DFT results

hexagonal ReB2 (space group P63/mmc), P substituting for B, 6.25% P by DFT-PBEsol -> electronic density of states near the Fermi level (within about 0.4 eV) 0.165 states/eV per atom